{"compound": "YMgNi4", "space_group": "F-43m", "method": "r2SCAN + spin-orbit coupling", "spin magnetization [T]": 0.07}